DFT results

r2SCAN+rVV10 gives CsK2Bi (Immm, orthorhombic) (remark: doubtful: it includes the strain energy of another functional's geometry) an energy of formation of -0.5 eV/atom.

rVV10 gives Sc4Se3SCl4 (Fmm2, orthorhombic) (-2% biaxial strain in the (001) plane) a calculated band gap of 1.2 eV.